Computed values

With PBEsol, we obtain for TlBi12O20 in I23 a shear modulus of 33 GPa and a Young's modulus of 84 GPa.